At the vdW-DF-cx level, Mo substituting for W (12-fold site) in W (space group Pm-3n) (1 in 32) shows a DOS within ~0.4 eV of EF of 0.446 states/eV per atom.
According to MGGAC, tetragonal SnPb₃ (space group I4̄2d, tetragonal) has a DOS within ~0.4 eV of EF of 0.518 states/eV per atom.
At the PBEsol level, Ag substituting for Ir (site 2 of 2) in MoIr2 (space group Pnma) (1 in 16) shows a DOS within ~0.4 eV of EF of 0.623 states/eV per atom.
According to r²SCAN, a neutral vacancy on the Sb sublattice in hexagonal Ba₃Sr₂Sb₃ (space group P6₃/mcm, hexagonal) (32-atom supercell) has a DOS within ~0.4 eV of EF of 0.479 states/eV per atom.